Calculated properties

compound  system  theory  remark  ε(+3/+2) − E_VBM, InP [eV]  ε(+1/0) − E_VBM, InP [eV]
In vacancy close to the interface between Al2O3 and the In-terminated InP(001) surface  IF 1, upper cation-terminated (001) InP face against Al2O3, depth 0.2 Å in InP, NN: 3 O, 2 P  HISS  one site in one model; one charge is only metastable; the defect moves or rebonds away from this site; includes a wider rearrangement of the stack; the same calculation in HSE06 missed its lab check  1.94  3.44